TaNb2WO8 (P-1) by rSCAN (remark: doubtful: it includes the strain energy of another functional's geometry) -> E_mix (ref. Nb3WO8 and Ta3WO8, both C2/m) -0.999 meV atom⁻¹